Calculations on an O atom (neighbours Ga at 1.81 Å (which has 4 O), Ga at 1.89 Å (6 O), In at 2.03 Å (5 O); 2.52 Å from the defect) at an O vacancy (charge 0; the missing O was bonded to 2 In and 2 Ga; nearest metals Ga at 1.8 Å, In at 1.8 Å, Ga at 2.2 Å, In at 2.8 Å and Ga at 3.5 Å) in amorphous oxide of In and Ga in the atomic ratio 1:2 with HSE06 ΔSCF on r2SCAN geometries (remark: not checked against measurements; a learned potential made the glass; includes a lasting rearrangement of the glass) yield an O 1s core-level binding energy shift relative to the O average in the defect-free film of -0.21 eV.
Calculations on an O atom (of a hydroxyl; neighbours Zn at 1.98 Å (which has 5 O), Zn at 2.14 Å (5 O), In at 2.36 Å (6 O); H at 0.967 Å; 0.97 Å from the defect) at interstitial H (charge -1; as a hydroxyl; nearest metals Zn at 2.5 Å, Zn at 2.5 Å, Ga at 2.7 Å, In at 2.9 Å and Ga at 3.0 Å) in amorphous InGaZnO4 with LAK ΔSCF on r2SCAN geometries (remark: a learned potential made the glass; it may ionize in a larger cell; metals trap two of the electrons, and in HSE06 such forms are almost never as stable as charge +1; without the cell's charged background, about 0.2 eV higher per unit of positive charge) yield an O 1s core-level binding energy shift relative to the O average in the defect-free film of 1.15 eV.
With HSE06 ΔSCF, we obtain for an O atom (bonded to 2 Si at 1.62 Å with an angle of 124°; 3.3 Å from the defect's centre; 5.0 Å into the amorphous SiO2 from the interface) at an O vacancy (charge 0; 5.2 Å into the amorphous SiO2 from the interface) in a stack of SiO2 on Si(001) (model 2) (remark: atoms' shifts narrowly missed their lab check; one small model of the interface) an O 1s binding energy shift relative to the average inside the defect-free amorphous SiO2 of 0.03 eV.
With HSE06 ΔSCF on r2SCAN geometries, we obtain for an O atom (neighbours Zn at 1.92 Å (which has 4 O), Zn at 2.08 Å (4 O), In at 2.14 Å (5 O), In at 2.15 Å (5 O); 3.33 Å from the defect) at an O vacancy (charge +2; the missing O was bonded to 3 In and 1 Zn; nearest metals Zn at 2.1 Å, In at 2.2 Å, In at 2.8 Å, In at 2.9 Å and Ga at 3.1 Å) in amorphous 2:1:1 indium-gallium-zinc oxide (remark: not checked against measurements; a learned potential made the glass; includes a lasting rearrangement of the glass; without the cell's charged background, about 0.2 eV higher per unit of positive charge) an O 1s core-level binding energy shift relative to the O average in the defect-free film of 0.38 eV.
With LAK ΔSCF on r2SCAN geometries, we obtain for an O atom (neighbours Zn at 1.85 Å (which has 4 O), Ga at 1.85 Å (4 O), Ga at 1.88 Å (4 O)) in amorphous 1:3:2 indium-gallium-zinc oxide (defect-free, quenched sample 4) (remark: not checked against measurements; a learned potential made the glass) an O 1s core-level binding energy shift relative to the O average in the defect-free film of 0.76 eV.
With HSE06 ΔSCF, we obtain for an O atom (bonded to 3 Al at 1.77 to 1.94 Å; 2.7 Å into the amorphous Al2O3 from the interface) in a stack of Al2O3/Si(001) interface (remark: atoms' shifts narrowly missed their lab check; one small model of the interface) an O 1s chemical shift from the average binding energy in the bulk-like region of the amorphous Al2O3 of -0.42 eV.
With PBEsol ΔSCF on r2SCAN geometries, we obtain for the (Al_Ga–Si_Ga) defect complex in monoclinic Ga2O3 (charge +1, on the Ga site with 6 O at 1.94 to 2.07 Å and the Ga site with 4 O at 1.84 to 1.87 Å, atom: O with 1 Si at 1.66 Å and 1 Al at 2.00 Å, 1.7 Å from the defect) (remark: such values missed their lab check) an O 1s BE shift referenced to the same crystallographic site in the pristine host of 0.68 eV and an O 1s core-level binding energy shift relative to the average over O sites in the perfect crystal of 0.79 eV.
Calculations on an O atom (neighbours Zn at 1.94 Å (which has 4 O), In at 2.05 Å (5 O), In at 2.12 Å (6 O); 3.88 Å from the defect) at an O vacancy holding one H (charge -1; as H on metal; the missing O was bonded to 4 In; nearest metals In at 2.2 Å, In at 2.2 Å, In at 2.2 Å, In at 2.3 Å and In at 3.6 Å) in amorphous 10:1:1 indium-gallium-zinc oxide with LAK ΔSCF on r2SCAN geometries (remark: not checked against measurements; a learned potential made the glass; it may ionize in a larger cell; metals trap two of the electrons, and in HSE06 such forms are almost never as stable as charge +1; without the cell's charged background, about 0.2 eV higher per unit of positive charge) yield an O 1s core-level binding energy shift relative to the O average in the defect-free film of -0.80 eV.
With r2SCAN ΔSCF on HSE06 geometries, we obtain for an O atom (bonded to 1 Al at 1.81 Å and 3 Ga at 2.02 to 2.12 Å; 1.3 Å into the β-Ga2O3 from the interface) in a stack of amorphous Al2O3 on the (-201) surface of β-Ga2O3 (remark: atoms' shifts narrowly missed their lab check; one small model of the interface; the glass has partly ordered) an O 1s BE shift vs. the mean BE inside β-Ga2O3 of 0.14 eV.
Calculations on an O atom (bonded to 4 Hf at 2.09 to 2.26 Å; 5.3 Å into the orthorhombic HfO2 from the interface) in a stack of HfO2 (orthorhombic, (100) orientation) on SiO2 (amorphous) with PBEsol ΔSCF on HSE06 geometries (remark: atoms' shifts narrowly missed their lab check; one small model of the interface) yield a ΔEB(O 1s) relative to the average in the orthorhombic HfO2 interior of 0.26 eV, an initial-state part of the O 1s shift (relative to the mean line inside the orthorhombic HfO2) of 0.22 eV and a final-state (screening) part of the O 1s shift (relative to the mean line inside the orthorhombic HfO2) of 0.04 eV.
With PBEsol ΔSCF on HSE06 geometries, we obtain for an O atom (bonded to 2 Si at 1.68 to 1.70 Å and 1 Hf at 2.38 Å; 1.6 Å into the amorphous SiO2 from the SiO2/HfO2 interface nearest the channel's lower face) in a stack of HfO2/SiO2 on Si(001) (model 2) (remark: atoms' shifts narrowly missed their lab check; one small model of the interface) an O 1s binding energy minus its mean inside the amorphous SiO2 on the top side of the channel of 0.59 eV, a ΔE_init(O 1s) relative to the mean binding energy inside the a-SiO2 on the channel's upper face of 0.79 eV and an O 1s final-state shift vs. the mean peak position inside the a-SiO2 on the channel's top face of -0.20 eV.
Calculations on an O atom (bonded to 3 Al at 1.77 to 1.85 Å; 2.4 Å from the defect's centre; 3.7 Å into the amorphous Al2O3 from the interface) at an O vacancy (charge 0; 3.1 Å into the amorphous Al2O3 from the interface) in a stack of amorphous Al2O3 capped with amorphous ZrO2 with r2SCAN ΔSCF on HSE06 geometries (remark: atoms' shifts narrowly missed their lab check; one small model of the interface; includes a wider rearrangement of the stack) yield a defect-induced shift in the O 1s binding energy of the same atom of 0.02 eV.
Calculations on an O atom (in C6H20HfN3O3Sn; bonded to Sn and Hf; accepting an H bond from O) of the adsorbed product of the step Hf-O-H* + Sn(NMe2)4 → Hf-O-Sn(NMe2)3* + HNMe2 (earlier: HfCl4 binds at O-H and loses Cl as HCl, then H2O replaces the grafted group's Cl with OH, releasing HCl (three times)) on α-cristobalite SiO2(101) with 4.9 single silanols per nm² (coverage 0.61 per nm²) with r2SCAN ΔSCF on r2SCAN+rVV10 geometries (remark: not checked against measurements; the product may have lower forms) yield a XPS chemical shift of O 1s vs. O bonded to 2 H in H2O(g) of -4.08 eV, an initial-state part of BE(O 1s) − BE(1s of O bonded to 2 H in H2O gas) of -0.24 eV and a screening contribution to the O 1s binding energy shift with respect to O bound to 2 H atoms in gaseous H2O of -3.84 eV.
With HSE06 ΔSCF on r2SCAN geometries, we obtain for an O atom (neighbours Ga at 1.85 Å (which has 4 O), Zn at 2.03 Å (4 O), In at 2.12 Å (5 O); 3.22 Å from the defect) at an O vacancy (charge 0; the missing O was bonded to 3 In; nearest metals In at 1.3 Å, In at 2.2 Å, In at 3.0 Å, Zn at 3.3 Å and In at 3.3 Å) in amorphous 5:1:6 indium-gallium-zinc oxide (remark: not checked against measurements; a learned potential made the glass; includes a lasting rearrangement of the glass) an O 1s core-level binding energy shift relative to the O average in the defect-free film of -0.10 eV.
Calculations on an O atom (bonded to 1 Si at 1.56 Å and 1 Ga at 1.78 Å with an angle of 143°; 5.1 Å from the defect's centre; 1.7 Å into the amorphous SiO2 from the interface at the N face (000-1) of GaN) at interstitial H (charge -1; 3.7 Å into the amorphous SiO2 from the interface at the N face (000-1) of GaN) in a stack of SiO2 on polar-face GaN with r2SCAN ΔSCF on HSE06 geometries (remark: atoms' shifts narrowly missed their lab check; one small model of the interface) yield a defect-induced shift in the O 1s binding energy of the same atom of -0.35 eV.
Calculations on the point defect Ta_Hf in HfZrO4 (Pc) (polar orthorhombic phase, Hf and Zr in alternate (001) planes, charge +1, atom: O with 1 Ta at 1.93 Å, 1 Hf at 2.22 Å and 1 Zr at 2.27 Å, 1.9 Å from the defect) with r2SCAN ΔSCF (remark: such values missed their lab check) yield an O 1s BE shift referenced to the same crystallographic site in the pristine host of 0.57 eV, an O 1s core-level binding energy shift relative to the average over O sites in the perfect crystal of 0.34 eV, an initial-state O 1s binding-energy shift with respect to the corresponding site in the pristine crystal of 0.70 eV and a final-state term of the O 1s CLS (referenced to the equivalent site in the defect-free bulk) of -0.13 eV.